{"compound": "Ru2Ni", "space_group": "P-3m1, #164", "system": "Co atom occupying a Ru lattice site (Co_Ru), doped with 5.56% cobalt", "method": "PBEsol", "DOS within ~0.4 eV of EF [states/eV per atom]": 1.324, "spin polarization near the Fermi level [%]": -1.40, "net μ_spin per cell [μB]": 0.978, "maximum local spin moment [μB]": 0.462}
{"compound": "tolbachite (CuCl2)", "space_group": "C2/m, #12", "system": "nanosheet, 4L", "method": "LDA+U", "magnetization M [μB/atom]": 0.33}
{"compound": "Pt2Mo-type VNi2(0 0 1)", "system": "15.0 Å thin film", "method": "PBEsol", "workfunction [eV]": 5.01}
{"compound": "ZrMoN2", "space_group": "P-6m2", "method": "PET-OMat-S (machine-learned potential)", "remark": "without LO-TO splitting", "maximum zone-center phonon frequency (no LO-TO splitting) [1/cm]": 558}
{"compound": "4H-Ge(0001)", "space_group": "P6_3/mmc, #194", "system": "H-terminated 20.0 Å slab", "method": "revPBE", "EA [eV]": 4.16}
{"compound": "Y2SSe2", "space_group": "P-6m2, #187", "system": "biaxially strained by -1% in the ordered crystal's own (0001) plane", "method": "HSE06@PBE", "calculated largest gap near EF [eV]": 1.833, "calculated energy gap between occupied and unoccupied states [eV]": 1.833}
{"compound": "YSc2AlN4", "space_group": "C2/m, #12", "method": "HSE06", "calculated VBM–CBM gap [eV]": 1.42}
{"compound": "Sr2CaReS6", "space_group": "I4/m, #87", "method": "PBE", "average volume per atom [Å^3/atom]": 23.9}